Computed values

Compound; Space group; Method; Result
Mo₂Nb; P3̄m1; DFT-PBEsol; average volume per atom 15.9 Å³ per atom
InGa5P6; P3m1; DFT-PBEsol; electron effective mass m* 0.18 m₀